Simulation summary

Formula & Symmetry & Functional & Remark & Formation energy [eV per atom] \\
\hline
Nb4AlC2P & P-6m2 & hybrid DFT (HSE06) & - & -0.81 \\
InCdBiBr5Cl & P1 & DFT-PBEsol & - & -0.91 \\
monoclinic Na5H3F2 & C2/m & r2SCAN+SOC & doubtful: it includes the strain energy of another functional's geometry & -1.35 \\
hexagonal AlZnHf4O2 & P-6m2 & DFT-PBEsol & doubtful: it relaxed to a cell whose proportions differ from the given one's by over 8% & -1.27 \\
Mg3CdTe4 & P-43m & DFT (r2SCAN) & - & -0.94 \\
orthorhombic Zn2CdBeSe4 & Pmm2 & PET-OMat-S (machine-learned potential) & - & -0.67 \\
HfPd2Al & P63/mmc & DFT (r2SCAN) & - & -0.85 \\
tetragonal AuNb & P4/nmm & MS-B86bl & - & -0.17 \\
tetragonal Ga2Ni3W & P4/mmm & TPSS & - & -0.27 \\
monoclinic Tl2CsRbBrCl3 & Pm & DFT (r2SCAN) & - & -1.66 \\
tetragonal CuPdHfGe2 & I-4m2 & BEEF-vdW & - & -0.29 \\
rhombohedral CrMgBr6 & R-3 & MS-PBEl & doubtful: it includes the strain energy of another functional's geometry & -0.82 \\
monoclinic GaNaCs2I4 & P2/m & vdW-DF3-opt1 & - & -1.45 \\
monoclinic BeBaGeO4 & Cm & SevenNet-0+D3(BJ) (machine-learned potential) & - & -2.51 \\
monoclinic AuRb3KICl2 & Pm & r2SCAN+D3(BJ)-ATM & - & -1.66 \\
tetragonal Al4Ni5Ta & P4/mmm & hybrid DFT (HSE06) & - & -0.60 \\